First-principles data

DFT-r2SCAN predicts that Rb3Ir2H9 in P63/mmc has an average volume per atom of 16.4 Å³ per atom.
DFT-HSE06 gives Na3Sc2IrO6 in C2/m a calculated bandgap energy of 4.16 eV.
DFT-r2SCAN gives CaMg2As2 in P-3m1 a calculated bandgap energy of 1.67 eV.
DD-r2SCANH with spin-orbit coupling predicts that BaSrCaMoO6 in F-43m has a difference between the lowest direct and fundamental band gaps (E_dir − Eg) in DD-r2SCANH of 0.07 eV.
rev-vdW-DF2 predicts that GeAs4Te7 in P-3m1 has an average volume per atom of 27.8 Å³ per atom.
DFT-HSE06 predicts that K3Ca2SbO6 in C2/m has a calculated minimum direct band gap of 4.71 eV.
DFT-r2SCAN gives SrCaMgP2 in Cmc2_1 an average volume per atom of 24.9 Å³ per atom.
the RPA on a second structure type (on r2SCAN's orbitals) gives half-Heusler ScRhTe a RPA total energy of the ZrBeSi-type polymorph relative to this structure of 333 meV/atom.